[rev-vdW-DF2] RuCl2(CO)3(ads) → RuCl(CO)3(ads) + Cl(ads) on Ru(0001) at a Cl precoverage of 3.9 nm⁻², 1.02 nm² cell (remark: this method missed its lab check on clean surfaces' barriers; the layer rearranges into a higher form than its reference, and a lower one may exist): activation barrier from the adsorbed reactant = 0.17 eV
[rev-vdW-DF2] elementary step CCCHO* + * → CHCC* + O* on Ir(100) (remark: this method missed its lab check): activation barrier from the adsorbed reactant = 0.88 eV
[RPBE//rev-vdW-DF2] the reaction Rh(EtCp)(chd)* → Rh(chd)* + (EtCp)* on Rh(211) precovered with 7.3 CO per nm², 1.78 nm² cell, chd: 1,3-cyclohexadiene (remark: the barrier may be far too high, as the path may not begin at the reactant's lowest pose; a lower path may have been missed; the reactant is unbound in this method, so this means little): activation barrier from the adsorbed reactant = 2.52 eV